Calculated properties

formula  symmetry  system  theory  maximum eigenvalue of the atom's 3×3 on-site Hessian block (all other atoms frozen) [eV/Å²]  intermediate principal value of the onsite force-constant tensor Φii (all other atoms clamped) [eV/Å²]  smallest eigenvalue of the on-site force-constant matrix with all other atoms held fixed [eV/Å²]
zirconium(IV) silicate  I41/amd, No. 141  N–P defect pair (N_O–P_Si), charge -2, Cs symmetry, atom: the defect's P, with 1 N, 2 O and 1 Si as neighbours  r2SCAN meta-GGA  63.0  34.2  31.3
alpha-germanium  -  C–P defect pair (C_Ge–P_Ge), at the measured lattice, charge -1, C3v symmetry, atom: the defect's P, with 3 Ge as neighbours  r2SCAN meta-GGA  10.6  10.6  5.86